Computed values

Tl on CdSe(000-1) by r2SCAN with HSE06 band edges (remark: this method failed a lab check: a barrier's change between two contacts on one III–V crystal; this method failed a lab check: a barrier's change between two nitrides or other such compounds on Si or Ge) => electron barrier 0.03 eV, hole barrier 1.38 eV
La(111) on ZnWO4(010) (wolframite structure) by r2SCAN+rVV10 with HSE06 band edges => electron barrier 0.15 eV
PbO(100) covered by Li2O(111) by r2SCAN+rVV10 => work of separation 0.29 J/m², shortest distance across 2.91 Å, interface dipole -0.28 eV
RuS2(100) covered by TaSi2(0001) by r2SCAN+rVV10 (remark: this method failed a lab check: work of separation) => work of separation 2.21 J/m²
La2Hf2O7(110) covered by Ti2Se(100) by r2SCAN+rVV10 => shortest distance across 1.84 Å, interface dipole 1.00 eV
Sr2TiO4(001) covered by ZrMo2(100) by r2SCAN+rVV10 => shortest distance across 2.03 Å, interface dipole 1.93 eV
Sn replacing Ge or Si at the interface between Si0.75Ge0.25 and the Si(001) substrate, 1.69×10¹⁴ cm⁻² by hybrid DFT (HSE06) (remark: the alloy is an ordered stand-in) => energy relative to the main interface site (in place of Si, in the interior of Si) 0.02 eV, energy relative to the main interface site (in place of Si, in the third atomic layer of Si) 0.00 eV, energy relative to the main interface site (in place of Si, in the second atomic layer of Si) 0.00 eV, energy relative to the main interface site (in place of Si, in the interior of Si0.75Ge0.25) 0.00 eV
SiH/MoS2 bilayer by r2SCAN+rVV10 with HSE06 band edges (remark: this method failed a lab check: barrier for holes) => hole barrier from the lower sheet into the upper -0.702 eV
cubic GaN(110)/SrTiO3(110) stack by r2SCAN+rVV10 with HSE06 band edges => valence offset (film less substrate) 1.37 eV, conduction offset (film less substrate) 1.03 eV [expt.: the interface of GaN with SrTiO3: valence band offset = 0.1 eV (GaN's edge is the higher, MBE film, XPS), conduction band offset = 0.2 eV (GaN's edge is the higher, MBE film, XPS)]
ZrB2(10-11)/Gd2O3(110) Schottky contact by r2SCAN+rVV10 with HSE06 band edges (remark: this method failed a lab check: a barrier's change between two metals on one substrate; 4f levels left out) => electron barrier 1.15 eV, hole barrier 4.24 eV
InN(0001)A covered by V2O5(001) by r2SCAN+rVV10 => work of separation 1.46 J/m², shortest distance across 1.39 Å
cubic PbTiO3(110) covered by La2Si2O7(011) by r2SCAN+rVV10 => shortest distance across 2.25 Å, interface dipole -0.73 eV
SiO2(101) [I-42d] covered by Y5Ge3(0001) by r2SCAN+rVV10 => shortest distance across 2.30 Å
Cr3Hf deposited on ZrO2 by DFT (r2SCAN) (remark: a learned potential made the glass) => work function of the parted electrode 3.663 eV, unrelaxed work of separation 3.603 J/m²
NiAl on an InAlAs2(001) substrate by DFT (r2SCAN) => interface energy 1.21 J/m²
amorphous Nb0.8Zr0.2O2.4 on GaN by dielectric-dependent PBE0 (remark: a learned potential made the glass) => calculated insulator gap 5.118 eV
Al on an AlGaSb2(001) substrate by DFT (r2SCAN) => interface energy 0.86 J/m²
RuAs2(010) covered by tetragonal MoO2(100) by r2SCAN+rVV10 => shortest distance across 1.80 Å, interface dipole 1.43 eV
Ir(111)/K2NiF4-structured Sr2TiO4(001) by r2SCAN+rVV10 with HSE06 band edges (remark: the interface didn't stay intact) => electron barrier 1.78 eV
AlAs(110)/ZnAl2Te4(100) stack by r2SCAN+rVV10 with HSE06 band edges => valence offset (film less substrate) -0.07 eV, conduction offset (film less substrate) -0.28 eV
CoSi on a SiGe(001) substrate by r2SCAN with HSE06 band edges => electron barrier 0.81 eV, hole barrier 0.22 eV
TaC(100) covered by tetragonal ZrO2(001) by r2SCAN+rVV10 (remark: an idealized interface; this method failed its lab check) => inverse interface capacitance with relaxed ions -0.9 m²/F, added equivalent oxide thickness with relaxed ions -0.3 Å
H as an interstitial at the interface of Au(001) on β-Ga2O3(100), 2.83×10¹⁴ per cm² by hybrid DFT (HSE06) (remark: a lone dopant may differ; an idealized interface; the same calculation in r2SCAN failed its lab check on Si and Ge) => energy relative to the main interface site (as an interstitial, in the interior of β-Ga2O3) 1.31 eV, energy relative to the main interface site (as an interstitial, in the interface) 0.00 eV, energy relative to the main interface site (as an interstitial, in the interior of Au) 0.64 eV
MgGeN2(010) covered by tetragonal ZrO2(100) by r2SCAN+rVV10 => work of separation 1.71 J/m², shortest distance across 1.86 Å, interface dipole -1.48 eV
CuAu(101)/V-terminated 211 MAX-structured V2AlC(0001) by r2SCAN+rVV10 => work of separation 4.08 J/m², work of adhesion (at most twice the metal's surface energy) 2.81 J/m², contact angle 0 degrees, spacing 2.14 Å
TiSi on a ZnO(0001) substrate by DFT (r2SCAN) => interface energy -1.40 J/m²
Pt3Sn(111) on SiO2(0001) (quartz structure) by r2SCAN+rVV10 with HSE06 band edges => electron barrier 2.94 eV
Ti(10-10)/trigonal SiO2(01-11) Schottky contact by r2SCAN+rVV10 with HSE06 band edges (remark: this method failed a lab check: a barrier's change between two metals on one substrate) => electron barrier 2.18 eV, hole barrier 5.68 eV [expt.: Ti on SiO2 (amorphous): Schottky barrier for electrons = 2.7 eV (film, metal-SiO2-Si(100) tunnel diodes, oxide 2-4 nm, mean value, C-V curves)]
crystalline MoTc deposited on HfO2 by DFT (r2SCAN) (remark: a learned potential made the glass) => work function of the parted electrode 3.981 eV, unrelaxed work of separation 2.238 J/m²
C2/c Ta2O5(100) on R-3m AgScO2(0001) by r2SCAN+rVV10 with HSE06 band edges => valence offset (film less substrate) -3.94 eV, conduction offset (film less substrate) -2.78 eV
Al on GaN(000-1) by DFT (r2SCAN) => interface energy -1.44 J/m²
V on an InAlAs2(110) substrate by r2SCAN with HSE06 band edges (remark: this method failed a lab check: a barrier's change between two contacts on one III–V crystal; this method failed a lab check: a barrier's change between two nitrides or other such compounds on Si or Ge) => electron barrier 0.34 eV, hole barrier 1.02 eV